Simulation summary

crystal  symmetry  method  result
PdGa3Sn  P2_1/m, #11  r²SCAN  Sn 5s orbital occupancy per atom 1.5; occupied Sn 5s band centre relative to E_F -6.66 eV; Sn 5p orbital occupancy per atom 2.2; occupied Sn 5p band centre relative to E_F -3.46 eV
Ba3TmRu2O9  P63/mmc  r²SCAN  largest sphere-integrated spin magnetic moment (4f moments omitted) 1.36 Bohr magnetons; E(best non-AM order) − E(best AM order) -91 meV per magnetic atom
KSrRhO3  C2/m  r²SCAN  strontium 4d density of states at the Fermi energy per eV per strontium atom 0.047; rhodium 4d density of states at the Fermi energy per eV per rhodium atom 0.94; oxygen 2p density of states at the Fermi energy per eV per oxygen atom 0.22
HoFeC2  Amm2  r²SCAN  largest sphere-integrated spin magnetic moment (4f moments omitted) 1.65 Bohr magnetons
NaCuO2  C2/m, #12  r²SCAN+SOC  energy separation of the spin-split valence bands 0.00 meV; linear-in-k valence-band spin-splitting parameter 0.00 eV Å; spin-orbit-induced spin splitting in the conduction band 0.00 meV; conduction-band spin-splitting coefficient α 0.00 eV Å
K2CoI4  P2_1/m, #11  r²SCAN+U+rVV10  E_hull 0.0 meV atom⁻¹; volumetric mass density 3.84 g cm⁻³; ΔH_f (incl. SOC) -1.078 eV/atom
Rb3Tl3AgCl8  C2/m  HSE06  largest sphere-integrated Ag moment magnitude 0.43 Bohr magnetons; largest sphere-integrated Cl moment magnitude 0.13 Bohr magnetons
FeRh5Ga6  Immm  r²SCAN  product of resistivity and electron mean free path along the least favourable axis 28.2 ×10⁻¹⁶ Ω m²